Calculated properties

crystal  system  functional  remark  result
gaseous ReO2  name: rhenium dioxide  binary-encounter-Bethe (BEB) theory on G0W0 levels//ωB97X-D3(BJ)  not checked against measurements  electron collisional ionisation rate coefficient in a Maxwellian plasma with kT_e = 2 eV 1.7e-16 m³/s; electron collisional ionisation rate coefficient in a Maxwellian plasma with kT_e = 3 eV 1.5e-15 m³/s; electron collisional ionisation rate coefficient in a Maxwellian plasma with kT_e = 5 eV 1e-14 m³/s; electron collisional ionisation rate coefficient in a Maxwellian plasma with kT_e = 10 eV 5.4e-14 m³/s
gaseous TiCl(OH)2  name: chlorodihydroxotitanium  binary-encounter-Bethe (BEB) theory on G0W0 levels//ωB97X-D3(BJ)  not checked against measurements  electron collisional ionisation rate coefficient in a Maxwellian plasma with kT_e = 2 eV 2.7e-16 m³/s; electron collisional ionisation rate coefficient in a Maxwellian plasma with kT_e = 3 eV 2.3e-15 m³/s; electron collisional ionisation rate coefficient in a Maxwellian plasma with kT_e = 5 eV 1.5e-14 m³/s; electron collisional ionisation rate coefficient in a Maxwellian plasma with kT_e = 10 eV 7.8e-14 m³/s
gaseous Al(CF3)Cl2  name: dichloro(trifluoromethyl)aluminium  binary-encounter-Bethe (BEB) theory on G0W0 levels//ωB97X-D3(BJ)  not checked against measurements  electron collisional ionisation rate coefficient in a Maxwellian plasma with kT_e = 2 eV 1.1e-16 m³/s; electron collisional ionisation rate coefficient in a Maxwellian plasma with kT_e = 3 eV 1.4e-15 m³/s; electron collisional ionisation rate coefficient in a Maxwellian plasma with kT_e = 5 eV 1.2e-14 m³/s; electron collisional ionisation rate coefficient in a Maxwellian plasma with kT_e = 10 eV 7.7e-14 m³/s
gaseous EtOH  name: ethanol  binary-encounter-Bethe (BEB) theory on G0W0 levels//ωB97X-D3(BJ)  not checked against measurements  electron collisional ionisation rate coefficient in a Maxwellian plasma with kT_e = 2 eV 9.3e-17 m³/s; electron collisional ionisation rate coefficient in a Maxwellian plasma with kT_e = 3 eV 9.9e-16 m³/s; electron collisional ionisation rate coefficient in a Maxwellian plasma with kT_e = 5 eV 7.9e-15 m³/s; electron collisional ionisation rate coefficient in a Maxwellian plasma with kT_e = 10 eV 4.8e-14 m³/s
gaseous Si(OMe)3(OEt)  name: ethoxytrimethoxysilane  binary-encounter-Bethe (BEB) theory on G0W0 levels//ωB97X-D3(BJ)  not checked against measurements  electron collisional ionisation rate coefficient in a Maxwellian plasma with kT_e = 2 eV 3.3e-16 m³/s; electron collisional ionisation rate coefficient in a Maxwellian plasma with kT_e = 3 eV 3.3e-15 m³/s; electron collisional ionisation rate coefficient in a Maxwellian plasma with kT_e = 5 eV 2.5e-14 m³/s; electron collisional ionisation rate coefficient in a Maxwellian plasma with kT_e = 10 eV 1.5e-13 m³/s
gaseous Ni(OH)(dmamp)  name: (1-dimethylamino-2-methyl-2-propoxo)(hydroxo)nickel  binary-encounter-Bethe (BEB) theory on Hartree-Fock orbitals with an ωB97M-V threshold  not checked against measurements; its ionization threshold is unsure  electron collisional ionisation rate coefficient in a Maxwellian plasma with kT_e = 2 eV 3.1e-16 m³/s; electron collisional ionisation rate coefficient in a Maxwellian plasma with kT_e = 3 eV 2.9e-15 m³/s; electron collisional ionisation rate coefficient in a Maxwellian plasma with kT_e = 5 eV 2.2e-14 m³/s; electron collisional ionisation rate coefficient in a Maxwellian plasma with kT_e = 10 eV 1.3e-13 m³/s
gaseous CrO2(OH)(OiPr)  name: hydroxo(isopropoxo)dioxochromium  binary-encounter-Bethe (BEB) theory on Hartree-Fock orbitals with an ωB97M-V threshold  not checked against measurements; its ionization threshold is unsure  electron collisional ionisation rate coefficient in a Maxwellian plasma with kT_e = 2 eV 1.1e-16 m³/s; electron collisional ionisation rate coefficient in a Maxwellian plasma with kT_e = 3 eV 1.3e-15 m³/s; electron collisional ionisation rate coefficient in a Maxwellian plasma with kT_e = 5 eV 1.2e-14 m³/s; electron collisional ionisation rate coefficient in a Maxwellian plasma with kT_e = 10 eV 8e-14 m³/s
gaseous FeCl2(CO)2  name: dicarbonyldichloroiron  binary-encounter-Bethe (BEB) theory on Hartree-Fock orbitals with an ωB97M-V threshold  not checked against measurements  electron collisional ionisation rate coefficient in a Maxwellian plasma with kT_e = 2 eV 2.3e-16 m³/s; electron collisional ionisation rate coefficient in a Maxwellian plasma with kT_e = 3 eV 2.1e-15 m³/s; electron collisional ionisation rate coefficient in a Maxwellian plasma with kT_e = 5 eV 1.5e-14 m³/s